First-principles data

Within PBE, scandium indium gallium oxide (ScInGa2O6) (space group Cm) (remark: doubtful: it includes the strain energy of another functional's geometry) is found to have an alloy formation enthalpy from the Cm parent compounds InGaO3 and ScGaO3 of 7.206 meV atom⁻¹.